First-principles data

| Formula | Space group | System | Method | Remark | Result |
|---|---|---|---|---|---|
| HfIn2 | I41/amd | - | PBEsol | - | mean density of states in a window of roughly ±0.4 eV centred on EF 0.384 states/eV per atom; modulus of rigidity (Hill average) 47.63 GPa; E_Hill 122.5 GPa; elastic stiffness coefficient c11 145.7 GPa; elastic stiffness coefficient c12 73.61 GPa; elastic stiffness coefficient c13 66.73 GPa |
| Ba6 Mg1 O2 Pb1 | No. 225 | - | WC | - | heat of formation -1.21 eV atom⁻¹ |
| B1 Cl1 N2 Zr1 | No. 119 | - | r²SCAN | - | cell volume per atom 13.8 Å^3/atom |
| S2 Sb1 | No. 12 | atomically thin sheet, 2 ML | LDA | doubtful | VBM depth below vacuum 5.36 eV |